Simulation summary

bond-breaking step Rh(CH2CHCH2)(CO)2* → Rh(CH2CHCH)(CO)2* + hydrogen adatom on rhodium (211) with a preadsorbed CH2CHCH2 density of 1.9 nm⁻², surface cell area 1.07 nm² by r²SCAN+rVV10//rev-vdW-DF2 (remark: the same calculation in rev-vdW-DF2 missed its lab check on clean surfaces' barriers; the layer rearranges into a higher form than its reference, and a lower one may exist; the slab's lower magnetic state isn't used) -> ETS − EIS, with the adsorbed reactant as initial state 0.26 eV
reaction Ru(PhEt)(chd)* → Ru(chd)* + PhEt* on Ru(0001) precovered with 7.5 CO per nm², 1.59 nm² cell, PhEt: ethylbenzene, chd: 1,3-cyclohexadiene by rev-vdW-DF2 (remark: this method missed its lab check on clean surfaces' barriers; DFT didn't follow the whole path; the saddle is mainly another motion than the bond's breaking) -> ETS − EIS, with the adsorbed reactant as initial state 1.16 eV
the reaction CH3NH* → CH3* + NH* on Al-terminated D023-ZrAl3(110) by r²SCAN+rVV10//rev-vdW-DF2 (remark: the same calculation in rev-vdW-DF2 missed its lab check) -> ETS − EIS, with the adsorbed reactant as initial state 2.28 eV
reaction NiCp(NO)* → Ni(NO)* + (Cp)* on Ni-terminated δ-Ni2Si(100) (axes b < a < c) precovered with 5.7 CH3 per nm², surface cell area 1.05 nm² by rev-vdW-DF2 (remark: this method missed its lab check on clean surfaces' barriers; the layer rearranges into a higher form than its reference, and a lower one may exist) -> ETS − EIS, with the adsorbed reactant as initial state 1.51 eV, TS energy vs. gas-phase reactant 0.05 eV
the reaction SiH3Cl* → SiH2Cl* + H* on Si-terminated Mo3Si(110) precovered with 3.0 CO per nm², 1.35 nm² cell by rev-vdW-DF2 (remark: this method missed its lab check on clean surfaces' barriers) -> ETS − EIS, with the adsorbed reactant as initial state 0.18 eV, Ea of the reverse step, with the products adsorbed apart as the reference 0.01 eV, TS energy vs. gas-phase reactant -1.34 eV, coverage-induced shift of the transition-state energy from its clean-surface value, both relative to the gas phase 0.06 eV
the reaction SiBr3I* → SiBr3* + I* on Mo/Si-terminated tetragonal MoSi2(110) by optB88-vdW//rev-vdW-DF2 (remark: the same calculation in rev-vdW-DF2 missed its lab check; the barrier may be too low, as DFT didn't follow the whole path) -> ETS − EIS, with the adsorbed reactant as initial state 0.31 eV, TS energy vs. gas-phase reactant -2.48 eV
the reaction Mo(N(CH3)2)4* → Mo(N(CH3)2)3* + N(CH3)2* on Mo(321) precovered with 7.2 C per nm², 1.67 nm² cell by r²SCAN+rVV10//rev-vdW-DF2 (remark: the same calculation in rev-vdW-DF2 missed its lab check on clean surfaces' barriers; the surface itself rearranges; an adsorbed state may be short-lived) -> ETS − EIS, with the adsorbed reactant as initial state 0.15 eV
decomposition of adsorbed Hf(HCl)(NH)Cl3 to adsorbed Hf(NH)Cl3 and adsorbed HCl on Hf/N-terminated HfN(100) by rev-vdW-DF2 (remark: this method missed its lab check; freeing the products takes more than this barrier; only an estimate, as no saddle converged; a reactant or product has no intact minimum) -> ETS − EIS, with the adsorbed reactant as initial state 0.25 eV